DFT results

According to MS2, an alpha-quartz GeO<sub>2</sub>(0001) slab in P3<sub>1</sub>21 (9.4 Å thick film) (remark: doubtful: it includes the strain energy of another functional's geometry) has a surface energy per unit area of 1.07 J/m2. According to r²SCAN, a Fe<sub>3</sub>CoB<sub>2</sub>(110) slab in Fmm2 (3.6 Å thick film) (remark: doubtful: it includes the strain energy of another functional's geometry) has a surface energy per unit area of 2.62 J/m2. According to GGA-PBE, a Ru<sub>2</sub>Si(001) slab in Pnma (3.7 Å thick film) (remark: doubtful: it includes the strain energy of another functional's geometry) has a surface energy per unit area of 2.46 J/m2. According to GGA-PBEsol, a PdNi(10-10) slab in R-3m (6.1 Å thick film) has a surface energy per unit area of 2.03 J/m2.